{"formula": "RaCaRh2H6", "sg": "P4/mmm", "xc": "r2SCAN meta-GGA", "ΔEf [eV atom⁻¹]": -0.51}
{"formula": "ScFe4Be8", "sg": "I4/mmm", "xc": "DFT (PBE)", "density [g/cm^3]": 4.23, "energy above the convex hull of competing phases [meV atom⁻¹]": 178, "cohesive energy of the solid [eV atom⁻¹]": 4.21, "density of states at the Fermi level [per eV per atom]": 0.51}
{"formula": "KNa5BN2", "sg": "P4/mmm", "xc": "the learned potential PET-MAD, at its own relaxed structure and not DFT's", "V0 (MLIP-relaxed structure) [A^3/atom]": 23.73, "E_f (MLIP energies, MLIP-relaxed geometries) [eV atom⁻¹]": -0.287, "ML-potential decomposition energy (negative if stable, all structures relaxed with the same potential) [meV atom⁻¹]": 155}
{"formula": "Na2AuAs", "sg": "Cmcm", "xc": "r2SCAN meta-GGA", "density [g/cm^3]": 5.88, "energy above the convex hull of competing phases [meV atom⁻¹]": -76, "cohesive energy of the solid [eV atom⁻¹]": 2.70}